{"formula": "ScHf3ZrAlN2", "sg": "P3m1", "xc": "DFT-PBE", "remark": "doubtful: it includes the strain energy of another functional's geometry", "energy of mixing from ScHf4AlN2 and ScZr4AlN2 in the P-6m2 structure [meV/atom]": -1.429}